Calculated properties

[ωB97M-V/SMD//B3LYP-D4 with no outer waters] aqueous species CaBr(H2O)6⁺, capped octahedral, singlet: Wiberg bond order of the Ca–Br bond = 0.10, Ca–O(H2O) WBI = 0.06